DFT results

formula & symmetry & system & functional & remark & electron affinity [eV] \\
\hline
Rb2MgFeH6 & No. 164 & (11-20) surface, 11.9 Å film & LDA & - & 2.05 \\
ordered Cd0.4Zn0.6S0.2Se0.8 & No. 5 & (100) surface, 18.2 Å film & HSE & - & 4.37 \\
Ga4TeS3 & Cm & sheet, 1 layer & TASK & doubtful & 2.88 \\
Cd4ZnS3Se2 & Cm & (010) surface, 6.2 Å film & vdW-DF-cx & - & 3.89 \\
YAgOSe & No. 166 & (11-20) surface, 3.9 Å film & HISS & - & 3.44 \\
scheelite-type SrZnF4 & - & (001) surface, 11.6 Å film & r²SCAN & - & 2.65 \\
SrTiSb2 & No. 166 & (11-20) surface, 4.1 Å film & GGA-PBEsol & - & 3.51 \\
Rb2YScS4 & - & thin (11-20)-oriented layer, about 8 Å thick & HSE & - & 1.76 \\
Cd2ZnSeTe2 & Cmc21 & (010) surface, 3.8 Å film & sX-LDA & - & 3.66 \\
Ca3N2 & No. 12 & (100) surface, 12.1 Å film & r²SCAN & - & 1.87 \\
BaAgBiSe3 & No. 11 & (010) surface, 4.3 Å film & WC & - & 2.87 \\
MnNiS4 & C2/m & sheet, 2 layers & MS-PBEl & - & 5.69 \\
Ga2S3 & No. 36 & two-dimensional structure, 1 layer & HSE06+D3 & - & 4.27 \\
YAuO & P4/nmm & (100) surface, 9.5 Å film & r²SCAN & - & 3.35 \\
CaAg2GeF8 & No. 65 & (010) surface, 7.6 Å film & LDA & - & 4.69 \\
Al2SiTe & No. 122 & (110) surface, 6.3 Å film & HSE & - & 4.89 \\
RbTlAu2I4 & No. 23 & (001) surface, 8.7 Å film & GGA-PBEsol & - & 3.34 \\
CaPtAs & No. 26 & (110) surface, 3.9 Å film & r2SCAN+rVV10+SOC & - & 2.28 \\
ordered Cd0.8Hg0.2Se0.2Te0.8 & No. 8 & (010) surface, 6.8 Å film & HLE16 & - & 4.60 \\
ordered Ga0.75Al0.25P0.75Sb0.25 & No. 160 & (11-20) surface, 4.0 Å film & r2SCAN+D4 & - & 3.62 \\
ordered W0.5Mo0.5Te2 & - & Cr_W defect in a sheet, 1 in 6 & HSE & - & 3.88 \\
ordered InP0.5As0.5 & No. 26 & (010) surface, 21.9 Å film & HLE17 & - & 5.33 \\
Cr2InCl6 & No. 162 & (11-20) surface, 6.2 Å film & GGA-PBEsol & - & 5.09 \\
RbSrSb & No. 129 & (101) surface, 9.3 Å film & GGA-PBEsol & - & 1.79 \\
La3ScO6 & No. 38 & (010) surface, 14.0 Å film & HSE12s+SOC & - & 1.61 \\
LiBaGaP2 & C2/m & (100) surface, 10.8 Å film & r2SCAN+D3(BJ)-ATM & - & 2.54 \\
ScOI & - & two-dimensional structure & HISS & - & 3.14 \\
Rb2TeO2F4 & I4/m & (101) surface, 10.2 Å film & HISS+SOC & - & 1.88 \\
SrMoNiP2 & No. 119 & (100) surface, 3.9 Å film & HISS & doubtful & 3.79 \\
Mg3SnSe4 & I-42m & (100) surface, 6.1 Å film & HSEsol & - & 4.06 \\
YCuO3 & Pnma & (100) surface, 9.3 Å film & GGA-PBEsol & - & 5.67 \\
α-PbO2 & Pbcn & (010) surface, 11.9 Å film & GGA-PBEsol & - & 7.08 \\